DFT results

[r2SCAN+rVV10] LiCdScBr6 in P-31c: energy above the ground-state hull = 32 meV/atom, cohesive energy = 3.36 eV per atom, ρ_calc = 4.38 g/cm^3